First-principles data

1. ferroelectric orthorhombic HfO2, (v_O + Si_Hf) complex, charge +1, spin 1/2, on the O site with 4 Hf at a mean 2.18 Å, about C1 symmetry, nucleus: O with 4 Hf at 2.12 to 2.23 Å, 2.21 Å from the atom with the most spin: hybrid DFT (HSE06) (remark: the electron may be partly the host's own) p-projected spin magnetization within the atom's PAW sphere 0.013 electrons
2. molybdenum (110) (clean starting surface, added sulfur coverage 7.2 nm⁻²), recoil ejection of S from the surface, S sitting 0.01 Å below the top atom, 4-fold coordinated to substrate Mo, kicked straight out along the normal, lateral cell area 0.84 nm², 0 K: r2SCAN molecular dynamics (remark: this method missed its lab check on differences between elements' cohesive energies; from the kinematics of one elastic head-on hit from behind, so not a sputtering threshold) E_min for He ions to deliver the threshold recoil 15.7 eV, E_min for Ne ions to deliver the threshold recoil 6.52 eV, E_min for Ar ions to deliver the threshold recoil 6.25 eV, E_min for Kr ions to deliver the threshold recoil 7.72 eV, E_min for Xe ions to deliver the threshold recoil 9.79 eV, electron beam energy at the knock-on threshold 83.5 keV
3. gas-phase protolysis Cu(dmap)2 + HN(CH3)2 → Cu(N(CH3)2)(dmap) + Hdmap, Hdmap: 1-dimethylamino-2-propanol, dmap: 1-dimethylamino-2-propoxide: PBE0-D3(BJ)//ωB97X-D3(BJ) (remark: the same calculation in ωB97M-V missed its lab check on activation energies; the saddle lies below the separated products) enthalpy barrier at 298 K with respect to the free reactants on the doublet potential energy surface 34.0 kJ mol⁻¹
4. amorphous ZrO2, reaction Zr-O + CH3OH → Zr-OCH3 + H-O of one molecule with one Zr-O bond, lowest found in a search over such bonds: r2SCAN+rVV10 (remark: this method missed its lab check on reaction energies; a learned potential made the glass; the search is unsure in glasses with a metal; the attacked bond doesn't fully break) energy of the product minus that of the free molecule plus the empty glass -0.40 eV
5. amorphous In-Zn-O with In:Zn = 5:1, In atom (with a share of the trapped electrons; neighbours O at 2.14, 2.18, 2.26 and 2.28 Å; nearest metal In at 2.90 Å; 1.95 Å from the defect) at an O vacancy (charge 0; the missing O was bonded to 4 In; nearest metals In at 1.9 Å, In at 1.9 Å, In at 2.3 Å, In at 2.4 Å and In at 3.8 Å): DFT (r2SCAN) (remark: such values missed their lab check, which had only other elements; a learned potential made the glass; it may ionize in a larger cell; the sign means little, as η is near 1) indium-115 quadrupolar coupling C_Q 179 MHz, quadrupolar asymmetry parameter η_Q 0.94
6. α-cristobalite SiO2(101) with a single-silanol density of 4.9 nm⁻², band of the C-H stretch of CH3 bonded to N (mixed with the antisymmetric C-H stretch of CH3 bonded to N; the higher in wavenumber of 2 such; one mode per cell) at the reacting site after the step La-O-H* + Hf(NMe2)4 → La-O-Hf(NMe2)3* + HNMe2 (earlier: LaCp3 binds at O-H and loses Cp as CpH, then H2O replaces the grafted group's Cp with OH, releasing CpH (twice)), in-plane cell area of 1.6 nm²: rev-vdW-DF2 (remark: such values missed their lab check in r2SCAN+rVV10; other bonds also changed, which the equation doesn't show; the product may have lower forms) harmonic vibrational wavenumber ν̃ 2875 1/cm
7. α-quartz GeO2, Mg_Ge, charge +1, spin 3/2, about C2 symmetry, nucleus: Ge with 4 O at 1.73 to 1.75 Å, 4.03 Å from the atom with the most spin, mean of 2 alike: PBEsol on HSE06 geometries (remark: a lower, rearranged state exists; the ground state is unsure) ⁷³Ge quadrupolar coupling constant 10.7 MHz, Voronoi spin population of the atom -0.004 electrons
8. diamond cubic Si (Fd-3m), (Te_Si + Bi_Si) complex, charge 0, spin 1/2, about C3v symmetry, nucleus: Te with 3 Si at 2.57 to 2.58 Å and 1 Bi at 3.21 Å, part of the defect, 2.57 Å from the atom with the most spin: hybrid DFT (HSE06) (remark: probably depends on the cell's size) Voronoi spin population of the atom 0.029 electrons, net s-electron spin within the atom's projector augmented-wave sphere 0.026 electrons, d-orbital spin population in the atom's PAW sphere 0.004 electrons
9. bare CoSi2(111), ending in a Si-Co-Si trilayer, C atom (in CH3; bonded to 3 H, and to Si of the surface) of reacted AlMeCl2 (split into AlCl2 (on Co) and CH3 (on Si)), coverage 0.91 per nm²: RPBE ΔSCF on r2SCAN+rVV10 geometries (remark: its lab check passed, but had no case like this; other products may be lower) E_B(C 1s) (E_F = 0, calibrated to one experimental line) 283.08 eV
10. SiBr3Cl(ads) → SiBr2Cl(ads) + Br(ads) on tetragonal MoSi2(110) (Mo/Si termination): rev-vdW-DF2 (remark: the barrier may be too low, as DFT didn't follow the whole path) d(Si–Br) at the transition state for the bond being cleaved 3.77 Å, ν_imag of the transition state (magnitude, slab frozen) 19 1/cm, Bader charge on the adsorbate in the transition state (net) -0.93 e, zero-point energy correction to the forward activation energy 0.00 eV
11. C2 on the Al-terminated (10-11) surface of Ni2Al3: rev-vdW-DF2 minimum adsorbate–surface C–Al distance 1.98 Å, length of the C–C bond in the adsorbed state 1.33 Å
12. reaction Ru(hfac)2(CO)2* → Ru(hfac)2(CO)* + CO* on Ru(0001) precovered with 3.8 NH per nm², 1.59 nm² cell, hfac: hexafluoroacetylacetonate: rev-vdW-DF2 (remark: this method missed its lab check on clean surfaces' barriers; any barrier to entering the layer is left out) transition-state energy relative to the gas-phase reactant -2.76 eV
13. amorphous In-Ga-O with In:Ga = 1:1, O atom (bonded to 1 In and 2 Ga; 3.71 Å from the defect) at an O vacancy with one H 3.7 Å away (charge -1; as H on metal; the missing O was bonded to 1 In and 2 Ga; the metals nearest to the vacant site are In at 1.5 Å, In at 2.0 Å, In at 2.4 Å, In at 3.3 Å and Ga at 3.3 Å): DFT (r2SCAN) (remark: such values missed their lab check; a learned potential made the glass; it may ionize in a larger cell; metals trap two of the electrons, and in HSE06 such forms are almost never as stable as charge +1) ¹⁷O QCC (C_Q) 5.40 MHz, quadrupolar asymmetry parameter η_Q 0.80
14. corundum (Al2O3), Na_Al, net spin moment: 2 μB for charge +2, 3 μB for charge +1, metastable defect configuration for charge +1: hybrid DFT (HSE06) (remark: the spin is unsure; a lower electronic state was found; such values missed their lab check) full width at half maximum of the emission band at 0 K for electron capture at charge +2 1.54 eV
15. interstitial H near the interface of pseudomorphic Ge on Si(001), 5.8 Å into the Ge from interface 1, bonded to 2 Ge at charge +1, bonded to 1 Ge at charge -1: hybrid DFT (HSE06) (remark: one site in one model; a charge may be bound only by the small cell) total spin magnetic moment (q = 0) 1 μB, shortest bond distance from the H atom, to a neighbouring Ge, charge state 0 1.652 Å, IAO-based partial atomic charge on H at total charge 0 -0.08 e, largest atomic Hirshfeld spin population, on Ge, charge state 0 0.12 μB
16. Hf(HBr)N adsorbed on Hf/N-terminated HfN(100): RPBE//rev-vdW-DF2 (remark: the same calculation in rev-vdW-DF2 missed its lab check) formation energy referenced to solid Hf and gas-phase HBr, NH3 and H2 0.59 eV